DFT results

atomic Cl coadsorbed with a pre-existing Br adlayer (6.5 atoms nm⁻²) on Si-terminated NbSi2(10-12), A = 1.53 nm² by r²SCAN+rVV10//rev-vdW-DF2 (remark: the same calculation in rev-vdW-DF2 missed its lab check on clean surfaces; the surface itself rearranges) → E_ads (negative if bound) -2.98 eV, E_ads − E_ads(clean surface), positive if weaker 0.84 eV
amorphous ternary oxide containing gallium and zinc in a mole ratio of 1 to 2, O atom (bonded to 4 Zn; 2.77 Å from the defect) at an O vacancy holding one H (charge +1; as H on metal; the missing O was bonded to 1 Ga and 3 Zn; nearest metals Ga at 1.7 Å, Zn at 2.2 Å, Zn at 2.3 Å, Zn at 2.6 Å and Zn at 3.4 Å) by LAK on r²SCAN geometries (remark: such values missed their lab check; a learned potential made the glass) → C_Q(¹⁷O) -1.64 MHz